NbTi3Sb2P2 (P3m1) (-1.5% uniaxial strain along [0001]) was studied in DFT (PBEsol), where its lowest Γ-point phonon frequency excluding acoustic modes (imaginary reported as negative) equals 101.9 1/cm.

LiAgSe (lithium silver selenide) (F-43m) (in the LiAgTe lattice) was studied in DFT (LDA), where its lowest Γ-point phonon frequency excluding acoustic modes (imaginary reported as negative) equals 77.38 1/cm.

Within SevenNet-0 (machine-learned potential), InGeGaTe3 (P3m1) is found to have a lowest Γ-point phonon frequency excluding acoustic modes (imaginary reported as negative) of 23.60 1/cm.

MoIr3 (P63/mmc) (-1.2% biaxial strain in the (11-20) plane) was studied in DFT (r2SCAN), where its lowest Γ-point phonon frequency excluding acoustic modes (imaginary reported as negative) equals 102.3 1/cm.

Within DFT (r2SCAN), TaNbGe (tantalum niobium germanide) (Fmmm) is found to have a lowest Γ-point phonon frequency excluding acoustic modes (imaginary reported as negative) of 75.70 1/cm.

Within DFT (PBEsol), AgAlO2 (Pna21) (+3.6% shear strain between [001] and [010]) is found to have a lowest Γ-point phonon frequency excluding acoustic modes (imaginary reported as negative) of 46.11 1/cm.

SnZn2GeN4 (I-4) (+0.5% [001] uniaxial strain) was studied in DFT (PBEsol), where its lowest Γ-point phonon frequency excluding acoustic modes (imaginary reported as negative) equals 149.7 1/cm, its average κL at 300 K equals 44.10 W/mK, its lattice contribution to the thermal conductivity normal to the c axis at 300 K equals 42.97 W/mK, its κL,c(300 K) equals 46.35 W/mK and its average κL at 300 K (isotopically pure) equals 48.01 W/mK.

Within DFT (r2SCAN), 9R-RuBaO3 (R-3m) (-3.6% [11-20] uniaxial strain) is found to have a lowest Γ-point phonon frequency excluding acoustic modes (imaginary reported as negative) of 69.63 1/cm.